DFT results

Within HSE06, the point defect C_O in zircon (ZrSiO₄) (remark: this charge state isn't settled) is found to have a closest carbon–oxygen distance, charge state +6 of 1.22 Å, an off-center displacement of C (charge state +6) of 1.97 Å, a closest carbon–oxygen distance, charge state +4 of 1.13 Å, an off-center displacement of C (charge state +4) of 1.01 Å, a closest carbon–oxygen distance, charge state +1 of 1.48 Å and an off-center displacement of C (charge state +1) of 0.85 Å.